DFT results

Task: estimate the r²SCAN result for RbAu(SO4)2 (space group P-1) (at T = 300 K).
Answer: percentage contribution of four-phonon processes to the scattering of heat-carrying phonons 13 and off-diagonal contribution to lattice thermal conductivity in percent 12

Task: estimate the r²SCAN result for Sr2PtCu3Ge4 (space group P-4m2).
Answer: principal component of the electric field gradient at the platinum site 4.61 ×10²¹ V/m² and asymmetry parameter of the electric field gradient at Pt 0.00